Computed values

FePSe(010) (#14), outermost layer PSe, subsurface Fe / r2SCAN / tensile surface stress τ averaged over in-plane directions -0.4 N/m
rock-salt ScS (Fm-3m), (111) surface, ending in half a plane of Sc over S / r2SCAN / tensile surface stress τ averaged over in-plane directions 0.2 N/m
MgZr3N(110) (#221), outermost layer half a layer of Zr, subsurface MgZrN / r2SCAN / tensile surface stress τ averaged over in-plane directions 1.0 N/m
SrMg4Ag2(211) (#136), outermost layer Mg, subsurface MgAg / r2SCAN / tensile surface stress τ averaged over in-plane directions 0.4 N/m
TiCoB3 (Cmcm), (010) surface, ending in Co over B / r2SCAN / tensile surface stress τ averaged over in-plane directions 3.0 N/m
TaRuPd2(001) (#123), outermost layer half a layer of Pd, subsurface TaRu / r2SCAN / tensile surface stress τ averaged over in-plane directions 1.6 N/m
C8H7CoN3O2S2(010) (#2), outermost layer H (out of HN), subsurface H, S, half a layer of C, H (out of CH2), CHO (out of C3HO), 2 C (out of C3HO), N, CH (out of CH2), half a layer of C, H, N (out of HN) and CS / r2SCAN+rVV10 / tensile surface stress τ averaged over in-plane directions 0.1 N/m
Ti4IrAg(001) (#123), outermost layer half a layer of Ag, subsurface Ti / r2SCAN / tensile surface stress τ averaged over in-plane directions 2.1 N/m